tetragonal Ga1 La1 Ni1 P1 Rh1 (space group P4/nmm); r2SCAN; interband ε2 (3 eV) 10; interband ε2 (5 eV) 8.4
tetragonal Ag1 Cu1 Ti1 (space group P4/nmm); r2SCAN; interband ε2 (3 eV) 12; interband ε2 (5 eV) 6.1
orthorhombic Cu4 Ni1 Zn3 (space group Immm); r2SCAN; interband ε2 (3 eV) 8.6; interband ε2 (5 eV) 7.1
Nb2Ni2In (space group P42/mnm); r2SCAN; interband ε2 (3 eV) 19; interband ε2 (5 eV) 11
SrPtCd (space group Pnma); r2SCAN; interband ε2 (0.5 eV) 33; interband ε2 (0.75 eV) 39; interband ε2 (1 eV) 27; interband ε2 (1.25 eV) 24; interband ε2 (1.5 eV) 17; interband ε2 (2 eV) 13
tetragonal Al4 Co3 Pt1 (space group P4/mmm); r2SCAN; interband ε2 (0.5 eV) 47; interband ε2 (0.75 eV) 27; interband ε2 (1 eV) 20; interband ε2 (1.25 eV) 18; interband ε2 (1.5 eV) 15; interband ε2 (2 eV) 13
monoclinic B2 Pd3 Pt1 (space group Pm); r2SCAN; interband ε2 (0.5 eV) 16; interband ε2 (0.75 eV) 11; interband ε2 (1 eV) 9.9; interband ε2 (1.25 eV) 6.7; interband ε2 (1.5 eV) 8.5; interband ε2 (2 eV) 15
hexagonal Al11 Ga1 (space group P6/mmm); r2SCAN; interband ε2 (0.5 eV) 338; interband ε2 (0.75 eV) 188; interband ε2 (1 eV) 103; interband ε2 (1.25 eV) 54; interband ε2 (1.5 eV) 30; interband ε2 (2 eV) 13
monoclinic Mo1 Ru2 V8 (space group C2/m); r2SCAN; interband ε2 (0.5 eV) 90; interband ε2 (0.75 eV) 57; interband ε2 (1 eV) 47; interband ε2 (1.25 eV) 42; interband ε2 (1.5 eV) 35; interband ε2 (2 eV) 33
monoclinic As4 Ca2 Sc1 Zr1 (space group P2/m); r2SCAN; interband ε2 (0.5 eV) 15; interband ε2 (0.75 eV) 17; interband ε2 (1 eV) 10; interband ε2 (1.25 eV) 14; interband ε2 (1.5 eV) 12; interband ε2 (2 eV) 11
cubic Nb3 Ru1 (space group Fm-3m); r2SCAN; interband ε2 (0.5 eV) 76; interband ε2 (0.75 eV) 77; interband ε2 (1 eV) 72; interband ε2 (1.25 eV) 69; interband ε2 (1.5 eV) 52; interband ε2 (2 eV) 31
La2Pt6Si (space group C2/m); r2SCAN; interband ε2 (0.5 eV) 34; interband ε2 (0.75 eV) 24; interband ε2 (1 eV) 27; interband ε2 (1.25 eV) 31; interband ε2 (1.5 eV) 33; interband ε2 (2 eV) 24
tetragonal Ag1 La2 Pd4 Sb3 (space group P-4m2); r2SCAN; interband ε2 (3 eV) 11; interband ε2 (5 eV) 6.7
hexagonal As1 C2 Ge1 Ta4 (space group P-6m2); r2SCAN; interband ε2 (3 eV) 16; interband ε2 (5 eV) 11
Zr2Sb (space group Pnma); r2SCAN; interband ε2 (0.5 eV) 55; interband ε2 (0.75 eV) 44; interband ε2 (1 eV) 31; interband ε2 (1.25 eV) 27; interband ε2 (1.5 eV) 23; interband ε2 (2 eV) 17
tetragonal Sc5 Se4 Si1 (space group I4/m); r2SCAN; interband ε2 (3 eV) 7.3; interband ε2 (5 eV) 7.1
tetragonal Fe4 Ni1 Pt4 (space group I4/mmm); r2SCAN; interband ε2 (0.5 eV) 65; interband ε2 (0.75 eV) 35; interband ε2 (1 eV) 32; interband ε2 (1.25 eV) 34; interband ε2 (1.5 eV) 32; interband ε2 (2 eV) 26
Pd9ZnBi2 (space group P4/mmm); r2SCAN; interband ε2 (3 eV) 13; interband ε2 (5 eV) 6.1
Ca4LaSe5 (space group I4/mmm); r2SCAN+rVV10; interband ε2 (0.5 eV) 0.08; interband ε2 (0.75 eV) 6.7; interband ε2 (1 eV) 4.1; interband ε2 (1.25 eV) 1.3; interband ε2 (1.5 eV) 0.92; interband ε2 (2 eV) 0.89
rhombohedral Eu1 Gd1 Se2 (space group R-3m); r2SCAN+rVV10; interband ε2 (3 eV) 1.5; interband ε2 (5 eV) 6.1
orthorhombic In2 Pt1 Sc1 (space group Cmcm); r2SCAN; interband ε2 (3 eV) 16; interband ε2 (5 eV) 8.3
tetragonal Ge2 Nb1 Ta1 Y2 (space group P-4m2); r2SCAN; interband ε2 (0.5 eV) 27; interband ε2 (0.75 eV) 17; interband ε2 (1 eV) 15; interband ε2 (1.25 eV) 16; interband ε2 (1.5 eV) 18; interband ε2 (2 eV) 18
tetragonal Au1 Pt1 Y1 (space group I4mm); r2SCAN; interband ε2 (3 eV) 11; interband ε2 (5 eV) 13
Pd12Bi3Sb (space group P4/mmm); r2SCAN; interband ε2 (3 eV) 11; interband ε2 (5 eV) 7.4
tetragonal As2 Cu1 Hf1 (space group P4/nmm); r2SCAN; interband ε2 (3 eV) 14; interband ε2 (5 eV) 10
tetragonal Ru1 Ta5 (space group P4/mmm); r2SCAN; interband ε2 (3 eV) 16; interband ε2 (5 eV) 14
tetragonal Ag2 Ga2 Sr1 (space group P4/nmm); r2SCAN; interband ε2 (0.5 eV) 85; interband ε2 (0.75 eV) 38; interband ε2 (1 eV) 36; interband ε2 (1.25 eV) 27; interband ε2 (1.5 eV) 23; interband ε2 (2 eV) 11
tetragonal Au2 Ca1 Sr2 (space group P4/mbm); r2SCAN; interband ε2 (0.5 eV) 55; interband ε2 (0.75 eV) 52; interband ε2 (1 eV) 41; interband ε2 (1.25 eV) 29; interband ε2 (1.5 eV) 17; interband ε2 (2 eV) 9.1
tetragonal O4 Pd1 Sr2 (space group I4/mmm); r2SCAN; interband ε2 (0.5 eV) 1.3; interband ε2 (0.75 eV) 2.8; interband ε2 (1 eV) 9.1; interband ε2 (1.25 eV) 3.3; interband ε2 (1.5 eV) 6.3; interband ε2 (2 eV) 3.0
orthorhombic K1 La4 Te5 (space group Immm); r2SCAN+rVV10; interband ε2 (0.5 eV) 6.3; interband ε2 (0.75 eV) 22; interband ε2 (1 eV) 6.3; interband ε2 (1.25 eV) 3.2; interband ε2 (1.5 eV) 2.3; interband ε2 (2 eV) 3.0
SrIr3Si2 (space group Imma); r2SCAN; interband ε2 (0.5 eV) 40; interband ε2 (0.75 eV) 26; interband ε2 (1 eV) 26; interband ε2 (1.25 eV) 25; interband ε2 (1.5 eV) 17; interband ε2 (2 eV) 10
hexagonal Ga1 Pd6 Sb2 (space group P-62m); r2SCAN; interband ε2 (3 eV) 11; interband ε2 (5 eV) 6.9